We ran r2SCAN+rVV10 on the sodium silver iodide Na2AgI4 (P-1) and found that its atomic volume is 33.1 Å3/atom. We ran PBEsol on the lithium mercury molybdenum oxide LiHgMoO4 (P-1) and found that its atomic volume is 15.0 Å3/atom.